DFT results

r2SCAN+rVV10//rev-vdW-DF2 run on the reaction cyclo[CCHCHCHCH]* + O* → cyclo[CCCHCHCH]* + OH* on Rh(100) (remark: not checked against measurements) finished: reaction energy (each species adsorbed separately) = 0.06 eV
RPBE//rev-vdW-DF2 run on elementary step CH3OH* → CH3O* + H* on Cl-covered Ir(111) with 7.8 preadsorbed Cl atoms per nm², A = 1.03 nm² (remark: not checked against measurements; the layer rearranges into a higher form than its reference, and a lower one may exist; the search may have missed a lower arrangement of the layer) finished: reaction energy (each species adsorbed separately) = 1.09 eV